* amorphous Si3N4 with 4.3 NH2 and 4.3 NH per nm², MoCl5 adsorbed on a full inhibitor layer of benzoic acid (bound by PhCOOH + NH2* → C7H5O2* + NH3; 4.3 per nm²), less one molecule per cell,, 1.16 nm² cell: r²SCAN+rVV10 (remark: one patch of a glass that a learned potential made; the slab has a lower form) d(Cl_mol···H_inh), shortest 2.75 Å, Mo height of the precursor above the pristine layer's top heavy atom 1.3 Å, net Bader charge on the adsorbed molecule -0.23 e
* clean (100)-oriented TiN surface, HfCl4 adsorbed on a full inhibitor layer of ethanol (bound by EtOH → C2H5O* + ½ H2; 6.7 per nm²), less one molecule per cell,, 1.78 nm² supercell: r²SCAN+rVV10 (remark: it binds more strongly between the inhibitors) d(Cl_mol···H_inh), shortest 2.79 Å, Hf height of the precursor above the pristine layer's top heavy atom 1.9 Å, net Bader charge on the adsorbed molecule 0.01 e
* bare Co(0001) slab, MoCl5 adsorbed on a full inhibitor layer of 3-hexyne (bound by hexyne → C6H9* + ½ H2; 3.4 per nm²), 1.47 nm² supercell: r²SCAN+rVV10 (remark: the adsorbed precursor is ionized, so this holds only at about one per cell) d(Cl_mol···H_inh), shortest 2.62 Å, Mo height of the precursor above the pristine layer's top heavy atom 2.1 Å, net Bader charge on the adsorbed molecule -0.80 e
* amorphous SiO2 with 4.1 OH/nm², MoCl5 adsorbed on a full inhibitor layer of (dimethylamino)trimethylsilane (bound by SiMe3(NMe2) + H* → SiC3H9* + C2H7N; 2.8 per nm²), 1.45 nm² supercell: r²SCAN+rVV10 (remark: one patch of a glass that a learned potential made; the slab has a lower form) d(Cl_mol···H_inh), shortest 2.87 Å, Mo height of the precursor above the pristine layer's top heavy atom 1.3 Å, net Bader charge on the adsorbed molecule -0.01 e
* amorphous HfO2 with 6.7 OH/nm², dichlorobis(cyclopentadienyl)hafnium adsorbed on a full inhibitor layer of acetylacetone (enol) (bound by Hacac + OH* → C5H7O2* + H2O; 3.3 per nm²), less one molecule per cell,, 1.19 nm² supercell: r²SCAN+rVV10 (remark: one patch of a glass that a learned potential made) d(Cl_mol···H_inh), shortest 2.79 Å, Hf height of the precursor above the pristine layer's top heavy atom 2.2 Å, net Bader charge on the adsorbed molecule 0.00 e
* bare W(110), MoCl5 adsorbed on a full inhibitor layer of pyridine (bound by pyridine → C5H4N* + ½ H2; 4.7 per nm²), 1.48 nm² cell: r²SCAN+rVV10 (remark: the adsorbed precursor is ionized, so this holds only at about one per cell) d(Cl_mol···H_inh), shortest 2.54 Å, Mo height of the precursor above the pristine layer's top heavy atom 2.8 Å, net Bader charge on the adsorbed molecule -0.89 e
* bare TiSi2(001) in the C54 phase, MoCl5 adsorbed on a full inhibitor layer of aniline (bound by aniline → C6H6N* + H*; 4.5 per nm²), 1.57 nm² supercell: r²SCAN+rVV10 (remark: the adsorbed precursor is ionized, so this holds only at about one per cell; the slab has a lower form) d(Cl_mol···H_inh), shortest 2.69 Å, Mo height of the precursor above the pristine layer's top heavy atom 3.4 Å, net Bader charge on the adsorbed molecule -0.57 e
* bare Ru(0001) slab, MoCl5 adsorbed on a full inhibitor layer of butanal (bound by butanal → C4H7O* + ½ H2; 3.8 per nm²), 1.57 nm² supercell: r²SCAN+rVV10 (remark: it binds more strongly between the inhibitors; the adsorbed precursor is ionized, so this holds only at about one per cell) d(Cl_mol···H_inh), shortest 2.59 Å, Mo height of the precursor above the pristine layer's top heavy atom 2.0 Å, net Bader charge on the adsorbed molecule -0.69 e